Simulation summary

formula  space group  system  functional  result  experimental value
Fe<sub>3</sub>MoLi<sub>4</sub>P<sub>4</sub>  Amm2  -  DFT-PBE  lattice constant a 3.678 Å; lattice constant b 7.500 Å; lattice constant c 12.27 Å; density 4.073 g/cm³; mean distance to the nearest neighbour 2.383 Å  -
AlGaO<sub>3</sub>  R32  at 7.5 GPa  DFT-PBE  lattice constant a 4.891 Å; lattice constant c 13.20 Å; density 5.270 g/cm³; mean distance to the nearest neighbour 1.894 Å; shortest distance from Al to its first shell of neighbours 1.867 Å; longest distance from Al to its first shell of neighbours 1.978 Å  -
FeCo  Cmmm  -  DFT-PBEsol  lattice constant a 2.789 Å; lattice constant b 4.001 Å; lattice constant c 3.956 Å; density 8.634 g/cm³; mean distance to the nearest neighbour 2.420 Å; shortest distance from Co to its first shell of neighbours 2.420 Å  FeCo (phase not stated): density 8031 kg/m³
VCo<sub>2</sub>Li<sub>3</sub>O<sub>6</sub>  C2/m  -3% uniaxial strain along [010]  DFT-PBEsol  lattice constant a 14.85 Å; lattice constant b 2.746 Å; lattice constant c 5.017 Å; density 4.916 g/cm³; mean distance to the nearest neighbour 1.956 Å; shortest distance from V to its first shell of neighbours 1.964 Å  -
NiPdCoMn  Pmmm  -1% biaxial strain in the (001) plane  DFT-PBEsol  lattice constant a 3.565 Å; lattice constant b 3.580 Å; lattice constant c 3.710 Å; density 9.783 g/cm³; mean distance to the nearest neighbour 2.526 Å; shortest distance from Co to its first shell of neighbours 2.526 Å  -
ordered In<sub>0.5</sub>Ga<sub>0.5</sub>P  P3m1  -  DFT-PBE  lattice constant a 4.042 Å; lattice constant c 6.676 Å; density 4.334 g/cm³; mean distance to the nearest neighbour 2.437 Å  -
NiCoFe<sub>2</sub>  P4/mmm  +0.5% uniaxial strain along [001]  DFT (LDA)  lattice constant a 2.843 Å; lattice constant c 5.238 Å; density 8.997 g/cm³; mean distance to the nearest neighbour 2.398 Å; shortest distance from Fe to its first shell of neighbours 2.397 Å; longest distance from Fe to its first shell of neighbours 2.843 Å  -
ordered CrP<sub>0.5</sub>As<sub>0.5</sub>  Pmn2<sub>1</sub>  +3% uniaxial strain along [010]  DFT-PBE  lattice constant a 3.100 Å; lattice constant b 5.701 Å; lattice constant c 6.073 Å; density 6.496 g/cm³; mean distance to the nearest neighbour 2.351 Å; shortest distance from P to its first shell of neighbours 2.308 Å  -
FeCoB2  P21/m  +1.2% biaxial strain in the (010) plane  DFT-PBEsol  lattice constant a 3.946 Å; lattice constant b 2.995 Å; lattice constant c 5.577 Å; density 7.334 g/cm³; mean distance to the nearest neighbour 1.974 Å; shortest distance from Fe to its first shell of neighbours 2.104 Å  -
ordered Al<sub>0.5</sub>Ga<sub>0.5</sub>As  P-4m2  +0.8% biaxial strain in the (001) plane  DFT-PBEsol  lattice constant a 4.047 Å; lattice constant c 16.84 Å; density 4.451 g/cm³; mean distance to the nearest neighbour 2.462 Å; shortest distance from Ga to its first shell of neighbours 2.460 Å; longest distance from Ga to its first shell of neighbours 2.464 Å  -
Al<sub>2</sub>Mo  P4/mmm  +0.75% biaxial strain in the (001) plane  DFT-PBE  lattice constant a 4.598 Å; lattice constant c 2.751 Å; density 4.281 g/cm³; mean distance to the nearest neighbour 2.679 Å; shortest distance from Mo to its first shell of neighbours 2.679 Å; longest distance from Mo to its first shell of neighbours 2.751 Å  -
TaWMo2  P2/m  -  DFT-PBE  lattice constant a 2.786 Å; lattice constant b 4.505 Å; lattice constant c 5.315 Å; density 14.07 g/cm³; mean distance to the nearest neighbour 2.761 Å; β of the conventional cell 99.97 °  -
WCrO6  Cmm2  -  DFT-PBE  lattice constant a 10.65 Å; lattice constant b 10.75 Å; lattice constant c 3.806 Å; density 5.055 g/cm³; mean distance to the nearest neighbour 1.718 Å; shortest distance from W to its first shell of neighbours 1.774 Å  -
Fe<sub>3</sub>AgCs<sub>2</sub>F<sub>12</sub>  C2/m  -  PBE+U  lattice constant a 13.17 Å; lattice constant b 7.613 Å; lattice constant c 7.658 Å; β of the conventional cell 125.0 °  -
Fe<sub>4</sub>ZnCaO<sub>8</sub>  R3m  -4.5% uniaxial strain along [1-100]  DFT-PBE  lattice constant a 5.781 Å; lattice constant c 15.63 Å; density 4.870 g/cm³  -
TiSiC<sub>2</sub>  P3m1  +1.6% biaxial strain in the (11-20) plane  DFT-PBEsol  lattice constant a 3.276 Å; lattice constant c 5.134 Å; density 3.528 g/cm³; mean distance to the nearest neighbour 1.925 Å; shortest distance from C to its first shell of neighbours 1.894 Å; longest distance from C to its first shell of neighbours 2.125 Å  -